Simulation summary

formula & symmetry & theory & result \\
\hline
LiCaMgSiN3 & C2/m & PBEsol & average distance d$_{avg}$ from Ca to the 4 nearest atoms 2.481 Å \\
C$_{4}$CaCdN$_{4}$S$_{4}$ & No. 5 & r2SCAN & average distance d$_{avg}$ from Ca to the 4 nearest atoms 2.446 Å; average distance d$_{avg}$ from Cd to the 4 nearest atoms 2.397 Å \\